DFT results

Calculations on Bi2 Fe1 O6 Ru1 (space group R3) with MACE-MPA-0 (machine-learned potential) (remark: not the ground state) yield a shear modulus (Hill average) of 39.92 GPa, a Young's modulus (Hill average) of 106.0 GPa, an elastic constant C11 of 172.9 GPa, an elastic constant C12 of 101.8 GPa, an elastic constant C13 of 69.61 GPa and an elastic constant C33 of 122.8 GPa.
Calculations on nickeline (nickel monoarsenide) (under biaxial strain of +1% in the (101̄0) plane) with DFT (PBEsol) yield a lowest optical phonon at the zone centre (negative if imaginary) of 111.8 cm⁻¹.